DFT (r2SCAN) run on HgAsSb [P4/nmm] finished: density of states N(E) averaged over approximately EF ± 0.2 eV = 0.381 states/eV per atom, GH = 15.27 GPa, aggregate Young's modulus Y (VRH) = 40.39 GPa, Poisson's ratio (Voigt–Reuss–Hill average) = 0.323, vL (polycrystal) = 2.603 km/s, polycrystalline shear wave velocity = 1.331 km/s
PET-MAD-S 1.6 (machine-learned potential) run on In4SnC2S [P-6m2] (remark: without LO-TO splitting) finished: maximum zone-center phonon frequency (no LO-TO splitting) = 409 cm⁻¹
MACE-MPA-0 (machine-learned potential) run on Ir2Pt7 [P-31m] finished: E_f = 0.0 eV per atom
PBEsol+SOC run on Mn2Fe3Co5 [P4/mmm] finished: net magnetic moment μ = 0.8 Bohr magnetons per atom